LiFe₂Al [I4/mmm] was studied in DFT (r2SCAN) (remark: the magnetic order is undecided), where its maximum local magnetic moment equals 2.67 Bohr magnetons, its magnetization equals 0.00 T, its abs(P(E_F)) equals 0.00 % and its energy by which FM order is favored over the best competing order equals -4 meV per magnetic atom. MnCuZnP₂ [P2/m] was studied in r²SCAN+rVV10, where its maximum local magnetic moment equals 4.04 Bohr magnetons, its magnetization equals 0.63 T, its abs(P(E_F)) equals 69 % and its energy by which FM order is favored over the best competing order equals 41 meV per magnetic atom. SrFe₂ScAsO₃ [I4mm] was studied in r²SCANh, where its maximum local magnetic moment equals 3.24 Bohr magnetons, its magnetization equals 0.00 T and its energy by which FM order is favored over the best competing order equals -55 meV per magnetic atom. TiIr₃O₈ [P2] was studied in DFT (r2SCAN), where its maximum local magnetic moment equals 0.33 Bohr magnetons, its magnetization equals 0.00 T, its abs(P(E_F)) equals 0.00 % and its energy by which FM order is favored over the best competing order equals -4 meV per magnetic atom. NiSbO₃ [R3̄] was studied in r²SCAN+U, where its maximum local magnetic moment equals 1.70 Bohr magnetons, its magnetization equals 0.00 T and its energy by which FM order is favored over the best competing order equals -4 meV per magnetic atom. U₄Co₃Ni [R3] was studied in DFT (r2SCAN) (remark: the magnetic order is undecided), where its maximum local magnetic moment equals 0.58 Bohr magnetons, its magnetization equals 0.00 T, its abs(P(E_F)) equals 0.00 % and its energy by which FM order is favored over the best competing order equals -3 meV per magnetic atom. YAuRu₂O₆ [P3̄] was studied in DFT (r2SCAN) (remark: the magnetic order is undecided), where its maximum local magnetic moment equals 1.35 Bohr magnetons, its magnetization equals 0.00 T, its abs(P(E_F)) equals 2 % and its energy by which FM order is favored over the best competing order equals -25 meV per magnetic atom. Within DFT (r2SCAN), SrCoPd [P2₁/m] (remark: the magnetic order is undecided) is found to have a maximum local magnetic moment of 2.09 Bohr magnetons, a magnetization of 0.34 T, an abs(P(E_F)) of 44 % and an energy by which FM order is favored over the best competing order of 0.0 meV per magnetic atom. Sr₃Tm₂Si₅ [P2₁/m] was studied in DFT (r2SCAN) (remark: 4f moments left out; the magnetic order is undecided), where its maximum local magnetic moment equals 0.09 Bohr magnetons, its magnetization equals 0.02 T and its abs(P(E_F)) equals 10 %. Within DFT (r2SCAN), ZrMnAu2 [P4/nmm] is found to have a maximum local magnetic moment of 4.14 Bohr magnetons, a magnetization of 0.00 T, an abs(P(E_F)) of 0.00 % and an energy by which FM order is favored over the best competing order of -95 meV per magnetic atom. K₂CuCo₂(SH)S₃ [Aem2] was studied in DFT (r2SCAN), where its maximum local magnetic moment equals 2.19 Bohr magnetons, its magnetization equals 0.00 T and its energy by which FM order is favored over the best competing order equals -103 meV per magnetic atom. LaVP2 [F-43m] was studied in r²SCAN+rVV10, where its maximum local magnetic moment equals 1.49 Bohr magnetons, its magnetization equals 0.00 T, its abs(P(E_F)) equals 0.00 % and its energy by which FM order is favored over the best competing order equals -25 meV per magnetic atom. Within r²SCAN+rVV10, Bi2IrO5(O2) [P1] is found to have a maximum local magnetic moment of 0.54 Bohr magnetons, a magnetization of 0.00 T, an abs(P(E_F)) of 9 % and an energy by which FM order is favored over the best competing order of -22 meV per magnetic atom. Sc₆Ge [C2/m] was studied in DFT (r2SCAN), where its maximum local magnetic moment equals 0.29 Bohr magnetons, its magnetization equals 0.06 T, its abs(P(E_F)) equals 16 % and its energy by which FM order is favored over the best competing order equals 4 meV per magnetic atom. Within r²SCAN+rVV10, NbWMn₄AlSi [R3m] is found to have a maximum local magnetic moment of 1.28 Bohr magnetons, a magnetization of 0.23 T, an abs(P(E_F)) of 99 % and an energy by which FM order is favored over the best competing order of 11 meV per magnetic atom. Ba₂Zn₁₁Mn₂As₂Te₆Se₆ [P4̄m2] was studied in r²SCAN+rVV10, where its maximum local magnetic moment equals 3.93 Bohr magnetons, its magnetization equals 0.00 T and its energy by which FM order is favored over the best competing order equals -458 meV per magnetic atom. LiFe₃Co₃P₄ [P6̄m2] was studied in DFT (r2SCAN), where its maximum local magnetic moment equals 2.17 Bohr magnetons, its magnetization equals 0.00 T, its abs(P(E_F)) equals 0.00 % and its energy by which FM order is favored over the best competing order equals -86 meV per magnetic atom. Within r²SCAN+rVV10, Ti2AsF [P21/m] (remark: the magnetic order is undecided) is found to have a maximum local magnetic moment of 0.55 Bohr magnetons, a magnetization of 0.03 T, an abs(P(E_F)) of 15 % and an energy by which FM order is favored over the best competing order of -1 meV per magnetic atom. Within r²SCAN+U, CuFeRh2O5 [P-6m2] (remark: the magnetic order is undecided) is found to have a maximum local magnetic moment of 3.67 Bohr magnetons and a magnetization of 0.00 T. RuNb₂O₇ [C2/c] was studied in r²SCAN+rVV10, where its maximum local magnetic moment equals 1.01 Bohr magnetons, its magnetization equals 0.00 T and its energy by which FM order is favored over the best competing order equals -156 meV per magnetic atom. MnFe₃O₂(PO₄)₂ [C2] was studied in r²SCAN+U, where its maximum local magnetic moment equals 4.16 Bohr magnetons, its magnetization equals 0.00 T and its energy by which FM order is favored over the best competing order equals -57 meV per magnetic atom. Mg₂FeReO₆ [R3] was studied in r²SCAN+U, where its maximum local magnetic moment equals 3.84 Bohr magnetons, its magnetization equals 0.34 T, its abs(P(E_F)) equals 100 % and its energy by which FM order is favored over the best competing order equals 53 meV per magnetic atom. MnBe₄Al [F4̄3m] was studied in DFT (r2SCAN), where its maximum local magnetic moment equals 2.87 Bohr magnetons, its magnetization equals 0.00 T, its abs(P(E_F)) equals 0.00 % and its energy by which FM order is favored over the best competing order equals -159 meV per magnetic atom. Cu₂NiF₈ [C2] was studied in r²SCAN+U, where its maximum local magnetic moment equals 1.59 Bohr magnetons and its magnetization equals 0.00 T.